DFT results

| Compound | Symmetry | Theory | Result |
|---|---|---|---|
| Sr$_{2}$InBiP | P2$_{1}$/m | r2SCAN+rVV10 | Fermi-level DOS projected onto Sr 4d orbitals (per eV per Sr atom) 0.28; Fermi-level DOS projected onto In 5s orbitals (per eV per In atom) 0.14; Fermi-level DOS projected onto In 5p orbitals (per eV per In atom) 0.51; Fermi-level DOS projected onto Bi 6s orbitals (per eV per Bi atom) 0.016; Fermi-level DOS projected onto Bi 6p orbitals (per eV per Bi atom) 0.47; Fermi-level DOS projected onto P 3p orbitals (per eV per P atom) 0.24 |
| Hf$_{2}$CS | R3m | r2SCAN | Fermi-level DOS projected onto Hf 5d orbitals (per eV per Hf atom) 0.14; Fermi-level DOS projected onto C 2p orbitals (per eV per C atom) 0.021; Fermi-level DOS projected onto S 3p orbitals (per eV per S atom) 0.013 |